First-principles data

compound  case  method  remark  lowest-formation-energy charge state with the Fermi level at the valence band edge of amorphous InGaZn4O7 [e]  stable charge state with the Fermi level at the conduction band minimum of a-InGaZn4O7 [e]
O-site C with added H close to the a-Al2O3/a-InGaZn4O7 interface  6.6 Å from interface 1 on the amorphous InGaZn4O7 side  DFT-HSE06  one site in one model; shallow levels aren't counted; the passivant doesn't stay bonded at the defect; includes a wider rearrangement of the stack; its depth differs with its charge  7  -1
N substituting for O near the a-HfO2/a-InGaZn4O7 interface  at a depth of 1.9 Å in amorphous InGaZn4O7 from interface 2, with 1 Ga, 1 In and 2 Zn nearest neighbors  DFT-r2SCAN  one site in one model; shallow levels aren't counted; a nearby site is lower; a lower state of another sort isn't counted; includes a wider rearrangement of the stack; a more oxidized form may be more stable  5  -1